Simulation summary

Calculations on substitutional Sb on the Ti site 4.5 Å below the Si-terminated C49-TiSi₂(021) surface (a < c < b setting) with rev-vdW-DF2 (remark: the real surface would probably be partly covered by its own adatoms; metastable, as a structure with a displaced host atom lies over 1 eV lower) yield a z(Sb) − z(top atoms of clean surface) of -3.71 Å, a Sb offset from the lattice site of 0.77 Å, a Sb–Si NN distance of 2.60 Å, a Sb–Ti NN distance of 3.10 Å, a net Bader charge of Sb of 0.11 e and a Δr_max (host atoms) of 0.88 Å.
With rev-vdW-DF2, we obtain for Sb_Si in NiSi(010) (Ni/Si-terminated, site depth 1.6 Å) (indexed with b < a < c) (remark: metastable, as a structure with a displaced host atom lies lower) a z(Sb) − z(top atoms of clean surface) of -1.45 Å, a Sb offset from the lattice site of 0.21 Å, a Sb–Ni NN distance of 2.43 Å, a Sb–Si NN distance of 2.81 Å, a net Bader charge of Sb of 0.42 e and a Δr_max (host atoms) of 0.35 Å.
Calculations on Sb-substituted Mo(111) (one host atom replaced in the top layer) with rev-vdW-DF2 yield a z(Sb) − z(top atoms of clean surface) of 0.45 Å, a Sb offset from the lattice site of 0.45 Å, a Sb–Mo NN distance of 2.87 Å, a net Bader charge of Sb of -0.32 e and a Δr_max (host atoms) of 0.07 Å.